{"formula": "Sr4Bi2O", "sg": "P21/m", "case": "H substituting for O, 1 in 4", "xc": "rVV10", "total spin magnetic moment of the cell [μ_B]": 0.924, "max. atomic spin moment m_s [μ_B]": 0.019}
{"formula": "LaY3Sc4Pt8", "sg": "I4/mmm", "xc": "PET-MAD-S 1.6 (machine-learned potential)", "shear sound speed (polycrystalline) [km s⁻¹]": 1.637, "Debye temperature from elastic constants [K]": 203.2}
{"formula": "Cu4C4N4Se3S", "sg": "No. 8", "xc": "r2SCAN", "reciprocal of the direction-averaged inverse hole effective mass [mₑ]": 0.621, "mixing energy relative to CuCNS and CuCNSe in the P63mc structure [meV/atom]": 2.612}
{"formula": "Ni4Pd", "case": "(110)-cut slab, film thickness ~8 Å, {210}-oriented with respect to the parent cubic axes, Co in place of the outermost Ni", "xc": "HSE06", "work function φ [eV]": 4.07}
{"formula": "GaZr4Si", "sg": "No. 124", "xc": "vdW-DF3-opt2", "calculated band-gap energy [eV]": 0.00}
{"formula": "Ga3In5P6Sb2", "sg": "No. 42", "case": "neutral Sb vacancy, cell size N_atoms = 32", "xc": "HSE06", "remark": "doubtful: the run may have ended in a false, metastable or unconverged electronic or spin state", "calculated widest gap in the density of states around E_F [eV]": 0.784, "total spin magnetic moment of the cell [μ_B]": 0.000, "max. atomic spin moment m_s [μ_B]": 0.000}
{"formula": "SnGeS2Se2", "sg": "No. 8", "case": "2D form, thickness of 2 layers", "xc": "r2SCAN+D3(BJ)", "cleavage energy E_cl [J m⁻²]": 0.32}
{"formula": "AlMoW2", "sg": "No. 40", "case": "vanadium replacing Mo, 1 out of 8", "xc": "HSE06", "density of states within about 0.4 eV of the Fermi energy [states/eV per atom]": 0.309}
{"formula": "CdAg3RbC6N6", "sg": "No. 149", "case": "neutral antisite Cd on the Ag sublattice, cell size N_atoms = 34", "xc": "r2SCAN", "avg. 1NN radial relaxation around the defect (+ outward, − inward) [Å]": -0.078, "max. displacement of host atoms [Å]": 0.429}
{"formula": "HgPo", "sg": "No. 152", "case": "(10-10) facet, 13.3 Å thick", "xc": "rev-vdW-DF2", "remark": "doubtful: it includes the strain energy of another functional's geometry", "surface energy γ [J m⁻²]": 0.49}
{"formula": "InTl4I5", "sg": "No. 71", "case": "(0 1 0) facet, 3.4 Å thick", "xc": "HSE06", "calculated lowest direct bandgap [eV]": 3.229}
{"formula": "infinite-layer CuSrO2", "sg": "No. 123", "case": "Ir replacing Sr, 1 out of 8", "xc": "PBEsol", "substitution energy [eV]": 6.96}